Simulation summary

Task: estimate the DFT (r2SCAN) result for neutral In on the Ni site (site 1 of 2) in hexagonal Ni6InSn (P-6m2) (24-atom supercell).
Answer: mean outward shift of the defect site's first shell of neighbours 0.066 Å and largest shift of a host atom 0.144 Å

Task: estimate the DFT (r2SCAN) result for a neutral Ni-site vacancy (site 2 of 5) in tetragonal VNi14Ge (P4/mmm) (32-atom supercell) (remark: doubtful).
Answer: mean outward shift of the defect site's first shell of neighbours -0.021 Å and largest shift of a host atom 0.038 Å

Q: What does DFT (r2SCAN) give for a neutral Sc-site vacancy (3-fold site) in hexagonal Sc4P3Te (P6_3/mmc) (48-atom supercell)?
A: The mean outward shift of the defect site's first shell of neighbours is 0.036 Å and the largest shift of a host atom is 0.103 Å.

Task: estimate the DFT (r2SCAN) result for neutral Ir on the W site in cubic WIr3 (Pm-3m) (32-atom supercell).
Answer: mean outward shift of the defect site's first shell of neighbours 0.019 Å and largest shift of a host atom 0.019 Å

Task: estimate the DFT (r2SCAN) result for a neutral O-site vacancy (next to 1 Nb and 1 Ti) in tetragonal Ba2TiNbO6 (P4/mmm) (30-atom supercell).
Answer: mean outward shift of the defect site's first shell of neighbours 0.042 Å and largest shift of a host atom 0.048 Å

Q: What does DFT (r2SCAN) give for a neutral Ru-site vacancy in tetragonal Sr2RuRhGe2 (P-4m2) (24-atom supercell)?
A: The mean outward shift of the defect site's first shell of neighbours is -0.070 Å and the largest shift of a host atom is 0.127 Å.

Task: estimate the DFT (r2SCAN) result for a neutral Ni-site vacancy (site 3 of 4) in tetragonal Pt2PdNi9 (P4/mmm) (48-atom supercell).
Answer: mean outward shift of the defect site's first shell of neighbours -0.022 Å and largest shift of a host atom 0.037 Å

Q: What does DFT (r2SCAN) give for neutral Cu on the Ni site in hexagonal NiCu (P6_3/mmc) (36-atom supercell)?
A: The mean outward shift of the defect site's first shell of neighbours is 0.011 Å and the largest shift of a host atom is 0.015 Å.